According to r²SCAN, As2 Cs2 Na3 Rb1 [R$\bar{3}$m, no. 166] (remark: doubtful: the cell and its end members may not have kept one structure) has an energy of mixing ΔE$_{mix}$ (reference states: Cs$_3$Na$_3$As$_2$ and Rb$_3$Na$_3$As$_2$, both in space group R$\bar{3}$m) of 17.07 meV atom⁻¹.